Simulation summary

## cubic ZrNi$_4$Cu (F-43m)
r²SCAN results
remark: metallic, and in good metals electrons carry most of the heat
electronic thermal conductivity from the Wiedemann–Franz law at 300 K: 53 W/m-K
bulk/shear modulus ratio: 2.16
speed of sound (longitudinal): 6.01 km s⁻¹
shear sound velocity: 3.21 km s⁻¹
mean acoustic wave velocity: 3.59 km s⁻¹
Debye temp.: 462 K
κ$_{ph}$,min: 1.3 W/m-K

## CsAmCdPo3 (Cmcm)
r2SCAN+rVV10 results
DOS(E$_F$) (with SOC): 0.55 per eV per atom

## tetragonal ordered Cs$_{0.5}$Rb$_{0.5}$Po$_2$ (P4/mmm)
r2SCAN+rVV10 results
imaginary dielectric function ε$_2$ (interband only) at 0.5 eV: 1.8
imaginary dielectric function ε$_2$ (interband only) at 0.75 eV: 0.49
imaginary dielectric function ε$_2$ (interband only) at 1 eV: 0.23
imaginary dielectric function ε$_2$ (interband only) at 1.25 eV: 0.16
imaginary dielectric function ε$_2$ (interband only) at 1.5 eV: 0.12
imaginary dielectric function ε$_2$ (interband only) at 2 eV: 0.09

## hexagonal Ce$_2$O$_2$(CN$_2$) (P6$_3$/mmc)
r2SCAN shifted to the HSE06 gap results
refractive index in the long-wavelength limit: 1.95
optical permittivity ε$_{opt}$: 3.81
real part of the complex refractive index at 589 nm: 2.01
long-wavelength birefringence: 0.233
birefringence Δn at 589 nm: 0.230
reciprocal dispersive power: 18